{"compound": "alpha-quartz SiO2", "space_group": "P3221", "system": "Al on Si's site, charge 0, spin 1/2, about C1 symmetry, nucleus: O with 1 Si at 1.59 Å and 1 Al at 1.69 Å, 2.76 Å from the atom with the most spin", "method": "DD-PBE0 on HSE06 geometries", "remark": "HSE06, which gave the structure, may spread the hole too far", "isotropic ¹⁷O hyperfine coupling a [MHz]": -2.18, "axial ¹⁷O hyperfine coupling b (A∥ = a + 2b) [MHz]": -4.51, "quadrupole coupling eQVzz/h of ¹⁷O [MHz]": -3.75, "net spin on the atom (in its Voronoi cell) [electrons]": 0.023}
{"compound": "monoclinic HfO2", "space_group": "P21/c", "system": "interstitial Au, charge +2, spin 1/2, about Ci symmetry, nucleus: O with 3 Hf at 2.02 to 2.12 Å, 4.69 Å from the atom with the most spin, mean of 2 alike", "method": "DD-PBE0 on HSE06 geometries", "remark": "this charge is never the stable one", "isotropic ¹⁷O hyperfine coupling a [MHz]": -1.61, "axial ¹⁷O hyperfine coupling b (A∥ = a + 2b) [MHz]": -0.90, "quadrupole coupling eQVzz/h of ¹⁷O [MHz]": -0.82, "net spin on the atom (in its Voronoi cell) [electrons]": 0.005}